the reaction AlH2(Me-amd)* → AlH(Me-amd)* + H* on Al-terminated NiAl(100), Me-amd: N,N'-dimethylacetamidinate by rev-vdW-DF2 → Al-H bond length in the transition state (breaking bond) 2.46 angstrom, magnitude of the imaginary vibrational wavenumber at the saddle point, slab kept rigid 644 1/cm, net charge on the adsorbate at the saddle point (Bader partitioning) -2.81 e, ZPE correction to the forward barrier -0.09 eV